[mBEEF] CH7F5N6O2S [P-1, no. 2] (remark: doubtful): hole conductivity effective mass (directional harmonic mean) = 6.942 m0
[HSE06+D3(BJ)] C34H24Se2 [C2/c, no. 15]: mean atomic volume = 9.9 Å³ per atom